Simulation summary

We ran r²SCAN on F in an interstitial position in dititanium nitride (space group P4$_{2}$/mnm) (p(HF) = p(H$_{2}$) = 1 bar, assuming no compound formation) (remark: not checked against measurements) and found that its base-10 logarithm of the solid solubility of fluorine at 100 °C in atoms per matrix atom is -3.3, its base-10 logarithm of the solid solubility of fluorine at 400 °C in atoms per matrix atom is -3.8 and its base-10 logarithm of the solid solubility of fluorine at 800 °C in atoms per matrix atom is -4.0. We ran RPBE on rescaled r²SCAN geometries on F in an interstitial position in purple gold (space group Fm$\bar{3}$m) (in equilibrium with F$_{2}$ at 1 bar, compound phases excluded) (remark: not checked against measurements; beyond the dilute limit, so only a formal value) and found that its base-10 logarithm of the solid solubility of fluorine at 100 °C in atoms per matrix atom is 17.1, its base-10 logarithm of the solid solubility of fluorine at 400 °C in atoms per matrix atom is 8.1 and its base-10 logarithm of the solid solubility of fluorine at 800 °C in atoms per matrix atom is 4.0. When the F–vacancy complex in aluminium (space group Fm$\bar{3}$m) (equilibrium vacancies, 1 bar F$_{2}$, compound formation excluded) is calculated with r²SCAN (remark: not checked against measurements; beyond the dilute limit, so only a formal value), the base-10 logarithm of the solid solubility of fluorine at 100 °C in atoms per matrix atom is 29.7, the base-10 logarithm of the solid solubility of fluorine at 400 °C in atoms per matrix atom is 15.1 and the base-10 logarithm of the solid solubility of fluorine at 800 °C in atoms per matrix atom is 8.4. When F in an interstitial position in wolfram (space group Im$\bar{3}$m) (p(HF) = p(H$_{2}$) = 1 bar, assuming no compound formation) is calculated with PBEsol on rescaled r²SCAN geometries (remark: not checked against measurements), the base-10 logarithm of the solid solubility of fluorine at 100 °C in atoms per matrix atom is -81.2, the base-10 logarithm of the solid solubility of fluorine at 400 °C in atoms per matrix atom is -46.9 and the base-10 logarithm of the solid solubility of fluorine at 800 °C in atoms per matrix atom is -31.0. We ran r²SCAN on F in an interstitial position in OsAl (space group Pm$\bar{3}$m) (in equilibrium with F$_{2}$ at 1 bar, compound phases excluded) (remark: not checked against measurements) and found that its base-10 logarithm of the solid solubility of fluorine at 100 °C in atoms per matrix atom is -19.4, its base-10 logarithm of the solid solubility of fluorine at 400 °C in atoms per matrix atom is -12.3 and its base-10 logarithm of the solid solubility of fluorine at 800 °C in atoms per matrix atom is -8.9.